DFT (LDA) run on hexagonal FeGe finished: density of states within about 0.2 eV of the Fermi energy = 0.888 states/eV per atom, spin polarization near E_F = -57.34 %, highest spin moment of any atom = 1.358 Bohr magnetons; vs experiment: ordered moment 1.7 μB (hexagonal, for Fe, neutron diffraction)